Calculated properties

With rev-vdW-DF2, we obtain for Ti(HCl)(NH2)CpCl2 adsorbed on N/Ti-terminated TiN(100) (remark: this method missed its lab check; some starts fell apart, so it may be short-lived) a formation energy E_f with respect to solid titanium and gaseous CH₄, HCl, NH₃ and H₂ of -0.60 eV.
With G0W0@ωB97X-D3(BJ)//ωB97X-D3(BJ), we obtain for gaseous Si(OtBu) (name: (tert-butoxo)silicon) (remark: not checked against measurements) a binding energy of occupied level 13, counted from the highest, with levels of like energy grouped of 16.8 eV, a binding energy of occupied level 14, counted from the highest, with levels of like energy grouped of 19.4 eV, a binding energy of occupied level 15, counted from the highest, with levels of like energy grouped of 22.8 eV, a binding energy of occupied level 16, counted from the highest, with levels of like energy grouped of 25.4 eV and a binding energy of occupied level 17, counted from the highest, with levels of like energy grouped of 30.9 eV.
With r2SCAN+rVV10 on rescaled rev-vdW-DF2 geometries, we obtain for interstitial O in the subsurface of Si/Ti-terminated TiSi(210) (axes b < c < a, the most weakly bound atom of an adsorbed layer of 10.3 O atoms/nm² (10 per cell), with the others left on the surface, most stable site 2.15 to 4.3 Å deep) (remark: the same calculation in rev-vdW-DF2 missed its lab check on pure metals) an energy relative to the O adatom of 2.19 eV.
With ωB97M-V/C-PCM//B3LYP-D4 with no outer waters, we obtain for the aqueous-phase ligand exchange [VO(H₂O)₅]²⁺ + H₂PO₄⁻ → [VO(H₂PO₄)(H₂O)₄]⁺ + H₂O (ligand, in any protonation state: phosphate) (remark: the same calculation in ωB97M-V/SMD missed its lab check) a log10 K_assoc at T = 25 °C of 14.4.
Calculations on an O atom (bonded to 1 Ga and 3 Zn; 3.66 Å from the defect) at an O vacancy (charge 0; the missing O was bonded to 1 In, 1 Ga and 2 Zn; nearest metals In at 1.6 Å, Ga at 1.9 Å, Zn at 2.1 Å, Zn at 2.1 Å and Zn at 3.5 Å) in amorphous multicomponent oxide with In, Ga and Zn cations in a mole ratio of 1:3:6 with HSE06 on r2SCAN geometries (remark: such values missed their lab check; a learned potential made the glass) yield a ¹⁷O quadrupole coupling constant (C_Q) of 2.69 MHz.
With HISS, we obtain for a Ga vacancy with added H near the interface of SiO₂ on the polar faces of GaN (3.3 Å into the GaN from its (0001) gallium-face interface with SiO₂ (interface 1)) (remark: one site in one model; one charge is only metastable; the defect moves or rebonds away from this site; a broken-symmetry spin state; the same calculation in HSE06 missed its lab check) a thermodynamic charge-state transition energy (+2/+1) from the valence band top of GaN of -0.51 eV.
With PBEsol, we obtain for a chromium interstitial defect in tetragonal germanium(IV) oxide (in the lowest-energy configuration along its migration path) (remark: a rival form or path lies close; the supercell may bias an open shell's anisotropy; not checked against measurements) a lowest eigenvalue of the elastic dipole tensor in charge state +3, with the Fermi level at the VBM (positive for lattice expansion) of 12.3 eV, a middle principal elastic dipole moment at charge +3, Fermi level at VBM (sign convention: positive expands the crystal) of 19.7 eV and a P1 in the +3 charge state for EF = Ev (elastic dipole principal values ordered P1 ≥ P2 ≥ P3, positive for dilatation of the crystal) of 37.2 eV.
Calculations on an O atom (bonded to 1 In and 2 Ga; 3.04 Å from the defect) at interstitial H (charge -1; as a hydroxyl; nearest metals Zn at 2.3 Å, In at 2.5 Å, Zn at 2.6 Å, In at 2.8 Å and In at 2.8 Å) in amorphous multicomponent oxide with In, Ga and Zn cations in a mole ratio of 2:1:3 with HSE06 on r2SCAN geometries (remark: such values missed their lab check; a learned potential made the glass; it may ionize in a larger cell; metals trap two of the electrons, and in HSE06 such forms are almost never as stable as charge +1) yield a ¹⁷O quadrupole coupling constant (C_Q) of 5.18 MHz.